PBEsol+DMFT predicts that Sn2Mn2Sc (I4/mmm) (remark: not the ground state) has a maximum dynamically screened moment of a d shell in the paramagnetic state of 2.958 Bohr magnetons and a largest instantaneous d-shell magnetic moment of 3.249 Bohr magnetons.